Computed values

Zr2PbBaO6 (Pmm2), under biaxial strain of +2% in the (001) plane by r²SCAN => energy difference ΔE with respect to the unstrained lattice 9.737 meV per atom, mean in-plane normal stress in the tension-positive convention 5.433 GPa
HgI2, isolated sheet by r²SCAN => calculated bandgap energy 1.78 eV
PNbS4 (I-4), under biaxial strain of -2% in the (001) plane by r²SCAN => atomic volume 25.4 A^3/atom
CaCH2O3Cl (C2/m) by GGA-PBEsol (remark: doubtful) => hole eff. mass (directional harmonic avg.) 2.774 mₑ